First-principles data

We ran TASK on CsF$_6$NaSn$_2$ (P6$_3$mc) and found that its calculated E$_g$^dir − E$_g$ (TASK) is 0.46 eV.

When CsFeF3 (C2/m) is calculated with r2SCAN+rVV10, the E$_{form}$ is -2.70 eV per atom.

When IO$_4$Ta$_2$Te (Pm) is calculated with mBJ, the mBJ-calculated energy gap E$_g$ is 0.91 eV.

When Cl$_5$Cs$_2$Pd (P4/mmm) is calculated with DFT (r2SCAN), the E$_{form}$ is -1.55 eV per atom.